Computed values

formula  symmetry  case  method  remark  result
α-quartz SiO2(10-10) at a vicinal silanol density of 7.6 nm⁻²  -  reaction O-H* + AlMe3 → O-AlMe2* + CH4 (first ligand exchange), 1.31 nm² cell  r²SCAN+rVV10  -  ZPE contribution to the surface reaction barrier Ea, referenced to the adsorbed reactant -0.09 eV; ΔE_ZPE of the TS with respect to the separated reactants -0.04 eV; zero-point energy correction to the adsorption energy before reaction 0.06 eV; change in zero-point energy from the separated reactants to the separated products 0.04 eV
Al_Se point defect in suspended monolayer InSe  -  -  r²SCAN+rVV10 + SOC  such values missed their lab check  acceptor level (0/-) above Ev 1.38 eV; acceptor level (0/-) below Ec 0.67 eV; defect level ε(0/-1) with respect to the vacuum level -4.86 eV
SrF2  Fm-3m  fluorite-type structure, in tension along [111], other stresses relaxed  DFT-PBEsol  -  true stress at 15% elongation 6.40 GPa; true stress at 17.5% elongation 6.27 GPa; true stress at 20% elongation 5.93 GPa
In/1T-HfS2 monolayer (single adatom)  -  -  transition-state theory on rev-vdW-DF2 with r²SCAN+rVV10's prefactor  the same calculation in r2SCAN+rVV10 missed its lab check on barriers  k_hop per path along the easiest direction (T = 25 °C) 3e+10 s⁻¹
a Ga vacancy near the interface of pseudomorphic Al0.25Ga0.75N on GaN(0001)  -  1.6 Å into the Al0.25Ga0.75N from interface 1, the Ga face, (0001), of GaN against Al0.25Ga0.75N, at a site bonded to 4 N  DFT-HSE06  one site in one model; the defect moves or rebonds away from this site; a broken-symmetry spin state; this method missed its lab check  effective correlation energy U for defect charge q = +2 -0.15 eV; effective correlation energy U for defect charge q = +1 -0.18 eV
w-AlN  -  point defect Ti(Al), charge 0, spin 1/2, about Cs symmetry, nucleus: Ti with 4 N at 1.96 to 2.06 Å, part of the defect and with the most spin  PBEsol on HSE06 geometries  not checked against measurements  nuclear quadrupole coupling constant CQ of ⁴⁷Ti 33.6 MHz
Si_Ti in the TiN(001)–m-HfO2(010)–TiN(001) capacitor stack with 7.5 surplus O per nm²  -  in the electrode's outer plane at interface 1, at a site bonded to 5 N + 1 O, 9.4×10¹³ per cm²  DFT-HSE06  one site in one model  silicon Bader charge 3.14 e
clean α-Al2O3(0001) surface  -  surface O atom (bonded to 4 Al; level with the adsorbate-free surface's top heavy atom) beside reacted WCl6 (split into Cl5OW (with O from the slab, on Al) and Cl (on Al)), coverage 0.73 per nm²  HSE06 ΔSCF on r²SCAN+rVV10 geometries  its lab check passed, but had no case like this; other products may be lower  EB(O 1s) (adsorbate-free surface E_vac = 0, calibrated to one experimental line) 536.54 eV; ΔBE(O 1s) vs. the substrate peak 1.31 eV
clean TiN(100)  -  surface Ti atom (bonded to 5 N, and to Cl of the adsorbate; level with the adsorbate-free surface's top heavy atom; one of 3 alike) beside intact adsorbed GaCl3, coverage 0.86 per nm²  r²SCAN ΔSCF on r²SCAN+rVV10 geometries  its lab check passed, but had no case like this; partly dissociated, with a bond stretched by over 18%; at best metastable, as a reacted form is lower  ΔBE(Ti 2p3/2) vs. the substrate peak 0.29 eV; ΔBE_initial(Ti 2p3/2) vs. substrate peak 0.39 eV; Ti 2p3/2 final-state shift vs. the substrate line -0.10 eV
second intermediate in the aqueous cleavage of the Si-N bond of Si(NH2)F2-NHSiH3 (a cluster model of silicon nitride) by F⁻ with NH4⁺  -  3 further explicit waters, etchant at 1 mol/L, its parts already together, associative path; at this point: adduct  ωB97M-V/SMD//B3LYP-D4  -  Si(central)–N(leaving) Wiberg index 0.80; IAO partial charge of the central Si 1.96 e; q_IAO(leaving N) -1.19 e
c-In2O3  -  Mg(In)-Sn(In) associate, charge +1, spin 1/2, on the In site with 6 O at a mean 2.18 Å and the In site with 6 O at a mean 2.19 Å, about C1 symmetry, nucleus: Mg with 6 O at 2.09 to 2.24 Å, part of the defect, 2.09 Å from the atom with the most spin  r²SCAN on HSE06 geometries  -  e²qQ/h for ²⁵Mg 5.30 MHz; spin density integrated over the atom's Voronoi cell -0.007 electrons
solid Cr(tBu-amd)2(C4H6N3) (C4H6N3 has SMILES Cc1n[n-]c(C)n1)  -  molecular crystal, space group C2/c, 2 formula units per primitive cell  rev-vdW-DF2  this method missed its lab check on differences between like compounds; probably too high, as the crystal has no thermal expansion or disorder  ΔS_subl (T = 298 K, P = 1 bar) 260 J/(mol K)
m-HfO2(-111) (hydroxylated, terminal OH 2.3/nm², bridging OH 2.3/nm²)  -  ordered monolayer of the silanetriol C18H40O3Si (O-H* + R-Si(OH)3 → O-Si(OH)2R* + H2O, R = octadecyl)  rev-vdW-DF2  not checked against measurements; the silanes aren't cross-linked; a small difference, which magnifies errors; at one density or more, protons moved, so the layer isn't quite the equation's product; at one density or more, includes a rearrangement of the surface  ΔE per added molecule (2.29 → 4.58 molecules/nm², ΔE < 0 favorable) -1.8 eV
cubic BN (F-43m) with Sn/(Sn+B) = 1.56% (1.3×10²¹ cm⁻³)  -  periodic array of neutral dopants, at the undoped r2SCAN lattice, no spin-orbit coupling  LAK on r²SCAN geometries  the same calculation in HSE06 missed its lab check  Fermi level relative to the valence band maximum 5.845 eV; electron optical effective mass 0.450 m0; bare plasma energy 2.02 eV
beta-Si3N4  -  Si(N)-Ti(Si) associate, charge 0, spin 1/2, on the N site with 3 Si at a mean 1.73 Å, about Cs symmetry, nucleus: Ti with 4 N at 2.15 to 2.52 Å and 1 Si at 2.32 Å, part of the defect and with the most spin  DD-PBE0 on HSE06 geometries  -  spin density integrated over the atom's Voronoi cell 0.869 electrons
zinc-blende ZnS  -  Cl(S)-V(Zn) associate, in its lowest form at each charge  DFT-HSE06  not checked against measurements  trace of the relaxation volume tensor for q = -1, EF at the VBM -3.9 Å³; Ω_rel for q = -1 with EF at the conduction-band minimum -14.0 Å³; strain derivative of the defect formation energy, dE_f/dε, for biaxial tension in the (001) plane, q = -1, EF at the VBM 15 meV/%; formation energy change per unit tensile strain under [110] uniaxial stress, q = -1, EF at the valence band maximum 8 meV/%
amorphous In-Ga-Zn oxide (In:Ga:Zn = 1:4:1)  -  O atom (bonded to 3 Ga; 2.98 Å from the defect) at an O vacancy (charge 0; the missing O was bonded to 3 Ga; nearest metals Ga at 1.5 Å, Ga at 1.7 Å, Ga at 2.5 Å, Ga at 3.3 Å and Ga at 3.5 Å)  DFT-r2SCAN  not checked against measurements; a learned potential made the glass; with the core hole its sign may differ  initial-state O 1s core-level shift (CLS) from the mean O binding energy in the defect-free film 0.47 eV; initial-state O 1s core-level binding energy shift relative to the same atom in the defect-free structure -0.18 eV
AlH(CH3)2* → AlH(CH3)* + CH3* step on Al-terminated Al3Ti(110) already holding 3.6 N(CH3)2* per nm²  -  1.4 nm² cell  RPBE//rev-vdW-DF2  the saddle has no imaginary mode on a rigid slab; the layer rearranges into a higher form than its reference, and a lower one may exist; any barrier to entering the layer is left out  ETS − E(gas-phase reactant) 0.09 eV
zinc-blende SiGe  F-43m  P on Si's site next to a vacancy of Si, an ordered alloy, net spin 1 μB at charge 0 and 2 μB at charge -1  DD-r²SCAN  the spin is unsure; the same atoms are lower as another defect; such values missed their lab check  lattice relaxation energy in charge state 0, starting from the relaxed structure of charge state -1 0.11 eV; Huang-Rhys parameter for charge state 0, from the relaxed geometry of charge state -1 8.4; effective phonon energy at charge 0, 0/-1 configuration coordinate 13 meV; lattice relaxation energy in charge state -1, starting from the relaxed structure of charge state 0 0.13 eV; Huang-Rhys parameter for charge state -1, from the relaxed geometry of charge state 0 9.2; effective phonon energy at charge -1, 0/-1 configuration coordinate 14 meV
adsorbed AlH(CH3) on the aluminum-terminated (100) surface of RuAl already bearing 1.9 PF3 per square nanometer  -  1.07 nm² cell  r²SCAN+rVV10//rev-vdW-DF2  the same calculation in rev-vdW-DF2 missed its lab check on clean surfaces  formation energy relative to Al(s) and CH4(g) -0.18 eV; ΔE_ads relative to the clean surface (positive = weaker adsorption) -0.40 eV
wurtzite InN  P63mc  point defect Au(i)  DFT-HSE06  -  shortest Au–N separation, defect charge +1 2.00 Å
subsurface interstitial N under the Si-terminated hexagonal MoSi2(10-11) surface  -  the most weakly bound atom of an adsorbed layer of 9.8 N atoms/nm² (7 per cell), with the others left on the surface, most stable site up to 2.15 Å deep  RPBE on rescaled rev-vdW-DF2 geometries  the same calculation in rev-vdW-DF2 missed its lab check on pure metals; the layer reconstructs the surface, and other reconstructions may be lower; a whole plane shifted sideways, so it may depend on the slab's size  energy relative to adsorbed N -0.02 eV
CF2CCHC(CF2)O* → CFCCHC(CF2)O* + F* on θ-CuAl2(101) (Al/Cu-terminated)  -  -  rev-vdW-DF2  -  C–F distance in the transition state, breaking bond 1.62 Å; rigid-slab imaginary frequency at the first-order saddle point, given as a positive number 110 cm^-1; Q_ads^TS (Bader, net) -2.85 e; E_ZPE(TS) − E_ZPE(IS) -0.06 eV
gas-phase protolysis MnCp2 + CH3CH2OH → Mn(CH3CH2O)Cp + CpH  -  -  PBE0-D3(BJ)//ωB97X-D3(BJ)  the same calculation in ωB97M-V missed its lab check on transition metals' reaction enthalpies; a ground state's spin is unsure  heat of reaction ΔH at 298 K 39.0 kJ/mol